| formula | system | functional | remark | result |
|---|---|---|---|---|
| interstitial H near the interface of amorphous HfO2 on amorphous In2O3 | 3.2 Å into the amorphous In2O3 from interface 1, bonded to 1 O at charge +1, bonded to 1 In at charge -1 | HSE06 hybrid DFT | one site in one model; includes a wider rearrangement of the stack; not converged with the cell's size; this method missed its lab check | effective correlation energy U (charge 0) -6.04 eV |
| H interstitial near where pseudomorphic Al0.25Ga0.75As meets the (001) face of GaAs | 5.6 Å into the Al0.25Ga0.75As from interface 1, bonded to 1 As + 1 Ga at charge +1, bonded to 1 Al at charge -1 | HSE06 hybrid DFT | one site in one model; its depth differs with its charge; this method missed its lab check | effective correlation energy U (charge 0) -1.06 eV |
| near-interface V_O for SiO2 on polar 4H-SiC faces, model 3 | 0.6 Å into the amorphous SiO2 from interface 2, the C face, (000-1), of 4H-SiC against SiO2, at a site bonded to 1 C + 1 Si | HISS | one site in one model; not converged with the cell's size; the same calculation in HSE06 missed its lab check | effective correlation energy U (charge +1) -1.12 eV |
| a Si vacancy near the interface of Si3N4 on Si(001) | 5.4 Å into the Si from interface 1, at a site bonded to 4 Si | TASK | one site in one model; the same calculation in HSE06 missed its lab check | effective correlation energy U (charge +1) 0.04 eV; effective correlation energy U (charge 0) 1.19 eV; effective correlation energy U (charge -1) 0.16 eV |
| near-interfacial O_i defect in an a-HfO2/a-InGaZnO4 stack | a-HfO2 at 0.0 Å from interface 1, charge state +2: 2 O, charge state -2: 1 Ga + 1 Hf + 1 Zn | r2SCAN meta-GGA | one site in one model; includes a wider rearrangement of the stack; the defect moves or rebonds away from this site; not converged with the cell's size; its depth differs with its charge; the same calculation in HSE06 missed its lab check | effective correlation energy U (charge -1) -1.26 eV |
| near-interface V_In at the cation-terminated In0.5Ga0.5As(001)/Al2O3 interface | within the In0.5Ga0.5As layer, 0.3 Å from its lower (001) face (cation-terminated) adjoining Al2O3 at interface 2, first shell 2 As + 3 O | HSE06 hybrid DFT | one site in one model; the defect moves or rebonds away from this site; includes a wider rearrangement of the stack; not converged with the cell's size; this method missed its lab check | effective correlation energy U (charge +1) 1.48 eV; effective correlation energy U (charge 0) -0.95 eV |
| a Ga vacancy near the interface of pseudomorphic Al0.5Ga0.5N on GaN(0001) | 6.2 Å into the GaN from interface 1, the Ga face, (0001), of GaN against Al0.5Ga0.5N, at a site bonded to 4 N | HSE06 hybrid DFT | one site in one model; the defect moves or rebonds away from this site; a broken-symmetry spin state; this method missed its lab check | effective correlation energy U (charge +2) 0.05 eV; effective correlation energy U (charge +1) -0.27 eV |
| an interstitial O2 molecule in amorphous In-Ga-Zn oxide (In:Ga:Zn = 1:4:1) | mean over sites beside voids | DD-PBE0 | a learned potential made the glass; not checked against measurements, and a related check on crystals missed | effective correlation energy U 0.15 eV |
| nitrogen vacancy near the interface of (1-100)-oriented GaN with Si3N4 | d = 2.5 Å from interface 2 into a-Si3N4, local coordination 3 × Si | r2SCAN meta-GGA | one site in one model; the same calculation in HSE06 missed its lab check | effective correlation energy U (charge +1) 2.26 eV; effective correlation energy U (charge 0) 0.74 eV |
| Ge dangling bond back-bonded to two Ge and one O near the SiO2/Ge(001) interface | Ge side of interface 1, d = 0.6 Å | r2SCAN meta-GGA | one site in one model; the same calculation in HSE06 failed its lab check on Si and SiC | effective correlation energy U (charge 0) -0.04 eV |
| V_Ga near the interface of Al2SiO5 with the (0001) face of GaN | 6.1 Å inside GaN from its Ga-polar (0001) interface with Al2SiO5 (interface 1), bonded to 4 N | HISS | one site in one model; the defect moves or rebonds away from this site; not converged with the cell's size; an unsure charge correction; the same calculation in HSE06 missed its lab check | effective correlation energy U (charge +3) 0.67 eV |
| Al_Hf point defect close to the interface of amorphous HfO2 on amorphous Al2O3 | d = 1.1 Å from interface 2 into a-HfO2, local coordination 6 × O | HSE06 hybrid DFT | one site in one model; includes a wider rearrangement of the stack; involves a charge at which the stack's own anions bond to each other; not converged with the cell's size; this method missed its lab check | effective correlation energy U (charge 0) -0.13 eV |